Computed values

GGA-PBE run on AuCuSn8 in C222, (010) surface, 17.6 Å film finished: surface energy = 0.34 J m-2
PBE+D3(BJ) run on zinc-blende GaN in No. 216, point defect Si_N, site fraction 1/16 (remark: doubtful: the moment doesn't fit the electron count, so bands are partly filled on this k-mesh) finished: net μ_spin per cell = 0.856 μB, largest local magnetic moment (spin contribution) = 0.238 μB